Within LAK on r²SCAN geometries, an O atom (bonded to 1 In and 2 Ga at 1.80 to 2.19 Å) in amorphous indium gallium zinc oxide with an atomic ratio of In:Ga:Zn = 2:2:1 (defect-free, quenched sample 5) (remark: such values missed their lab check; a learned potential made the glass) is found to have a ¹⁷O NMR quadrupolar coupling parameter C_Q of 4.81 MHz.

An O atom (bonded to 2 In and 2 Zn; 3.80 Å from the defect) at an O vacancy holding two H (charge +2; as one H on metal and a hydroxyl; the missing O was bonded to 3 In and 1 Ga; nearest metals In at 2.1 Å, In at 2.2 Å, Ga at 2.3 Å, In at 2.4 Å and Ga at 3.4 Å) in non-crystalline InGaZnO4 was studied in HSE06 on r²SCAN geometries (remark: such values missed their lab check; a learned potential made the glass), where its ¹⁷O NMR quadrupolar coupling parameter C_Q equals 3.42 MHz.

An O atom (bonded to 4 In; 3.95 Å from the defect) at an O vacancy (charge 0; the missing O was bonded to 2 In and 1 Ga; nearest metals In at 1.6 Å, In at 1.8 Å, Ga at 2.2 Å, Ga at 3.6 Å and Ga at 3.7 Å) in In-Ga-O in the amorphous phase (In:Ga at. ratio 1:1) was studied in LAK on r²SCAN geometries (remark: such values missed their lab check; a learned potential made the glass), where its ¹⁷O NMR quadrupolar coupling parameter C_Q equals 3.04 MHz.

An O atom (bonded to 2 In, 1 Ga and 1 Zn at 1.89 to 2.37 Å) in amorphous indium gallium zinc oxide with an atomic ratio of In:Ga:Zn = 2:1:1 (defect-free, quenched sample 5) was studied in r²SCAN with semicore states (remark: such values missed their lab check; a learned potential made the glass), where its ¹⁷O NMR quadrupolar coupling parameter C_Q equals 3.15 MHz.

An O atom (bonded to 3 In and 1 Zn at 1.89 to 2.27 Å) in amorphous indium gallium zinc oxide with an atomic ratio of In:Ga:Zn = 10:1:1 (defect-free, quenched sample 3) was studied in r2SCAN meta-GGA (remark: such values missed their lab check; a learned potential made the glass), where its ¹⁷O NMR quadrupolar coupling parameter C_Q equals 1.16 MHz and its electric-field-gradient (EFG) asymmetry η equals 0.64.

Within r2SCAN meta-GGA, an O atom (bonded to 2 Ga and 1 Zn at 1.84 to 2.02 Å) in amorphous indium gallium zinc oxide with an atomic ratio of In:Ga:Zn = 1:3:6 (defect-free, quenched sample 3) (remark: such values missed their lab check; a learned potential made the glass) is found to have a ¹⁷O NMR quadrupolar coupling parameter C_Q of 5.42 MHz and an electric-field-gradient (EFG) asymmetry η of 0.27.

An O atom (bonded to 1 In, 1 Ga and 2 Zn; 2.64 Å from the defect) at an O vacancy (charge +2; the missing O was bonded to 3 In and 1 Ga; nearest metals In at 2.2 Å, Ga at 2.2 Å, In at 2.4 Å, In at 2.7 Å and Zn at 3.0 Å) in amorphous indium gallium zinc oxide with an atomic ratio of In:Ga:Zn = 4:1:1 was studied in HSE06 on r²SCAN geometries (remark: such values missed their lab check; a learned potential made the glass; includes a lasting rearrangement of the glass), where its ¹⁷O NMR quadrupolar coupling parameter C_Q equals 3.92 MHz.

Within LAK on r²SCAN geometries, an O atom (bonded to 1 Ga and 3 Zn; 2.85 Å from the defect) at an O vacancy holding two H (charge 0; as two H on metals; the missing O was bonded to 2 Ga and 2 Zn; nearest metals Zn at 1.8 Å, Ga at 2.0 Å, Ga at 2.1 Å, Zn at 2.3 Å and Ga at 3.3 Å) in Ga-Zn-O in the amorphous phase (Ga:Zn at. ratio 5:1) (remark: such values missed their lab check; a learned potential made the glass; the sign means little, as η is near 1) is found to have a ¹⁷O NMR quadrupolar coupling parameter C_Q of 3.36 MHz.

An O atom (bonded to 4 In; 2.91 Å from the defect) at an O vacancy holding one H (charge +1; as H on metal; the missing O was bonded to 2 In and 2 Ga; nearest metals Ga at 2.0 Å, In at 2.1 Å, Ga at 2.3 Å, In at 2.7 Å and Ga at 3.3 Å) in In-Ga-O in the amorphous phase (In:Ga at. ratio 3:1) was studied in r2SCAN meta-GGA (remark: such values missed their lab check; a learned potential made the glass; the sign means little, as η is near 1), where its ¹⁷O NMR quadrupolar coupling parameter C_Q equals 1.14 MHz and its electric-field-gradient (EFG) asymmetry η equals 0.96.

An O atom (bonded to 1 In, 1 Ga and 2 Zn; 2.86 Å from the defect) at an O vacancy (charge 0; the missing O was bonded to 1 In, 1 Ga and 2 Zn; nearest metals Ga at 1.8 Å, Zn at 1.9 Å, Zn at 2.4 Å, In at 2.5 Å and In at 3.4 Å) in amorphous indium gallium zinc oxide with an atomic ratio of In:Ga:Zn = 3:1:2 was studied in r2SCAN meta-GGA (remark: such values missed their lab check; a learned potential made the glass), where its ¹⁷O NMR quadrupolar coupling parameter C_Q equals -2.90 MHz and its electric-field-gradient (EFG) asymmetry η equals 0.71.

An O atom (bonded to 2 In and 2 Zn; 3.85 Å from the defect) at interstitial H (charge +1; as a hydroxyl; nearest metals Zn at 2.4 Å, In at 2.7 Å, Ga at 2.8 Å, In at 2.8 Å and Zn at 3.0 Å) in amorphous In-Ga-Zn oxide (In:Ga:Zn = 5:1:3) was studied in HSE06 on r²SCAN geometries (remark: such values missed their lab check; a learned potential made the glass), where its ¹⁷O NMR quadrupolar coupling parameter C_Q equals 2.03 MHz.

Within r²SCAN with semicore states, an O atom (bonded to 2 In and 2 Zn at 2.03 to 2.18 Å) in amorphous indium gallium zinc oxide with an atomic ratio of In:Ga:Zn = 5:1:6 (defect-free, quenched sample 3) (remark: such values missed their lab check; a learned potential made the glass) is found to have a ¹⁷O NMR quadrupolar coupling parameter C_Q of 3.10 MHz.